Simulation summary

Q: What does PBEsol give for the (110) facet of CsCl-type CsH (t_film = 16.3 Å) (remark: doubtful: it includes the strain energy of another functional's geometry)?
A: The surface energy γ is 0.19 J/m2.

Task: estimate the SCAN result for the (110) facet of zinc blende CdS in F-43m (t_film = 18.8 Å) (remark: doubtful: it includes the strain energy of another functional's geometry).
Answer: surface energy γ 0.47 J/m2

Task: estimate the PBE result for the (11-20) surface of TiMoN2 in P-6m2 (7.1 Å film).
Answer: vacuum work function 3.62 eV

Task: estimate the PBEsol result for N substituting for C in HfZrC2 in R-3m (1 in 14).
Answer: electronic density of states near the Fermi level (within about 0.4 eV) 0.147 states/eV per atom